When TiUO5 in C2/c, monoclinic is calculated with r²SCAN, the NN U–O separation is 1.88 Å and the NN Ti–O separation is 1.91 Å.
When Al11PdSr in C2/m, monoclinic is calculated with r²SCAN, the real part ε_1 of the complex permittivity for 633 nm light is -25 and the absorptive part ε_2 of the complex permittivity for 633 nm light is 30.